Simulation summary

## intermetallic Zr2TiPt9 in #164
vdW-DF2 results
mean density of states in a window of roughly ±0.4 eV centred on E_F: 0.505 states/eV per atom

## Sc4GeCBi in #11
GGA-PBEsol results
mean density of states in a window of roughly ±0.4 eV centred on E_F: 0.601 states/eV per atom

## WSi2C3 in #156, N incorporated on the C sublattice (N_C) (next to 4 Si), 1/12 substitution
r²SCAN results
cell parameter a: 3.071 Å
unit-cell parameter c: 8.137 Å
mean dopant-site bond length (CN = 4): 1.924 Å
lattice volume change on a per-atom basis: -1.091 %

## cesium tin zinc telluride (Cs2SnZn2Te4) in #12, (010) facet, slab thickness = 4.5 Å
GGA-PBEsol results
E_vac − E_VBM: 4.23 eV

## lanthanum yttrium arsenide (La5YAs6) in #12, (010) facet, slab thickness = 12.8 Å
HSE results
E_vac − E_CBM: 3.30 eV

## scandium manganese silicide (ScMnSi), thin (100)-oriented layer, thickness: approx. 8 Å, indexing: ordered cell
HSE results
net magnetization: 1.01 Bohr magnetons per atom

## In7P4Sb3 in #1, neutral P vacancy (V_P) (site 3 of 4), 28 atoms per supercell
HSE results
calculated electronic gap between occupied and empty levels: 0.000 eV

## lanthanum nickel silver silicide (La2Ni3AgSi4) in #115, neutral Ag on the La site (Ag_La), 30 atoms per supercell
DFT-LDA results
mean density of states in a window of roughly ±0.4 eV centred on E_F: 0.521 states/eV per atom

## (100)-oriented Cs2ReFBr5 surface in #107, slab thickness = 11.2 Å
HISS results
remark: not the ground state
E_vac − E_VBM: 7.24 eV

## NbSn2Se5S in #8
r2SCAN+D3(BJ) results
mean density of states in a window of roughly ±0.4 eV centred on E_F: 0.265 states/eV per atom
mixing energy relative to NbSn2S6 and NbSn2Se6 in the C2/m structure: -4.305 meV per atom

## hafnium zirconium sulfide (HfZr2S6) in #148, two-dimensional crystal, 1-layer slab
rVV10 results
E_vac − E_VBM: 6.58 eV

## Mg2ZrTiN4 in P2/m, neutral N vacancy (next to 3 Mg, 1 Ti and 2 Zr), 48-atom cell, from the pure elements
DFT-LDA results
remark: doubtful: it includes the strain energy of another functional's geometry
energy of formation: 3.41 eV

## chalcopyrite CuGaSe2 in I-42d, Hf substituting for Ga, 25% Hf
r²SCAN results
cell parameter a: 5.626 Å
unit-cell parameter c: 11.42 Å
mean dopant-site bond length (CN = 4): 2.543 Å
lattice volume change on a per-atom basis: 3.472 %

## Nb2W2Ge3Si5 in #25, Sb incorporated on the Ge sublattice (Sb_Ge) (site 2 of 3), 1/6 substitution
GAM results
substitution energy E_sub: 1.24 eV

## intermetallic Cu8Al in #139
r²SCAN results
enthalpy of formation: -0.09 eV/atom

## Sr2CaO3 in P-3m1, (10-10) surface, 12.3 Å film
HSE results
mean nearest-neighbor separation: 2.337 Å
film thickness (nucleus to nucleus): 11.00 Å
minimum distance between any two atoms: 2.162 Å

## strontium scandium titanium oxide (Sr4ScTi3O12) in #229, neutral Sr on the Ti site (Sr_Ti), 40 atoms per supercell
r²SCAN results
average displacement of first-nearest-neighbor atoms away from the defect site: 0.177 Å
greatest distance moved by any host atom: 0.183 Å

## intermetallic NbW in #129
MS2 results
mean density of states in a window of roughly ±0.4 eV centred on E_F: 0.686 states/eV per atom

## intermetallic Cr2Fe in #69
HSE results
remark: doubtful: it includes the strain energy of another functional's geometry
enthalpy of formation: 0.82 eV/atom

## barium copper bismuth sulfide (Ba2Cu2BiS5) in #12
r²SCAN results
minimum distance between any two atoms: 2.265 Å

## Sc2SbBi in #57, Se incorporated on the Bi sublattice (Se_Bi), 1/8 substitution
optPBE-vdW results
mean density of states in a window of roughly ±0.4 eV centred on E_F: 0.340 states/eV per atom

## (10-10)-oriented beta-sodium azide surface, slab thickness = 8.4 Å
HSE12s results
E_vac − E_CBM: 2.08 eV

## rubidium cobalt fluoride (Rb2CoF4) in #139, (001) facet, slab thickness = 13.7 Å
MACE-MPA-0 (machine-learned potential) results
surface energy: 0.05 J/m2

## intermetallic Ta7W5 in #65, Fe incorporated on the W sublattice (Fe_W) (next to 7 Ta and 7 W), 1/10 substitution
GGA-PBEsol results
mean density of states in a window of roughly ±0.4 eV centred on E_F: 0.754 states/eV per atom